Simulation summary

r2SCAN run on Y5AuZn4 (space group P4/mmm) finished: R(450 nm) = 46 %, R(550 nm) = 48 %, R(633 nm) = 48 %, R(650 nm) = 49 %
r2SCAN run on NiRh2Ir2 (space group Immm) finished: R(450 nm) = 75 %, R(550 nm) = 78 %, R(633 nm) = 78 %, R(650 nm) = 78 %
r2SCAN run on Cu2Se (space group P4212) finished: R(450 nm) = 33 %, R(550 nm) = 30 %, R(633 nm) = 30 %, R(650 nm) = 31 %
r2SCAN run on Th2Cu4GaSi3 (space group P-4m2) finished: R(450 nm) = 51 %, R(550 nm) = 54 %, R(633 nm) = 53 %, R(650 nm) = 52 %
r2SCAN run on MgIn2 (space group P2/m) finished: R(450 nm) = 88 %, R(550 nm) = 88 %, R(633 nm) = 88 %, R(650 nm) = 88 %
r2SCAN+rVV10 run on In2GaBi2 (space group Ibam) finished: R(450 nm) = 82 %, R(550 nm) = 82 %, R(633 nm) = 82 %, R(650 nm) = 82 %
r2SCAN run on Y8IrGa2 (space group C2/m) finished: R(450 nm) = 48 %, R(550 nm) = 52 %, R(633 nm) = 54 %, R(650 nm) = 55 %
r2SCAN run on Sr2Au4ZnSi3 (space group P-4m2) finished: R(450 nm) = 58 %, R(550 nm) = 55 %, R(633 nm) = 55 %, R(650 nm) = 54 %
r2SCAN run on Ta3W (space group P2/m) finished: R(450 nm) = 48 %, R(550 nm) = 48 %, R(633 nm) = 48 %, R(650 nm) = 48 %
r2SCAN run on Sc4FeGa12 (space group Im-3m) finished: R(450 nm) = 59 %, R(550 nm) = 56 %, R(633 nm) = 59 %, R(650 nm) = 60 %
r2SCAN run on Ba6PtIn2O (space group Fm-3m) finished: R(450 nm) = 31 %, R(550 nm) = 32 %, R(633 nm) = 34 %, R(650 nm) = 35 %
r2SCAN run on MnPd2Ag (space group I4/mmm) finished: R(450 nm) = 62 %, R(550 nm) = 59 %, R(633 nm) = 61 %, R(650 nm) = 60 %
r2SCAN run on ScTaCoRu (space group P4mm) finished: R(450 nm) = 53 %, R(550 nm) = 50 %, R(633 nm) = 48 %, R(650 nm) = 49 %
r2SCAN run on BaIrCuZn (space group R3m) finished: R(450 nm) = 53 %, R(550 nm) = 54 %, R(633 nm) = 53 %, R(650 nm) = 53 %
r2SCAN run on SrZn2GaSi (space group Imm2) finished: R(450 nm) = 57 %, R(550 nm) = 55 %, R(633 nm) = 46 %, R(650 nm) = 45 %
r2SCAN run on Mg6Ag5Ge (space group P2/m) finished: R(450 nm) = 78 %, R(550 nm) = 79 %, R(633 nm) = 77 %, R(650 nm) = 77 %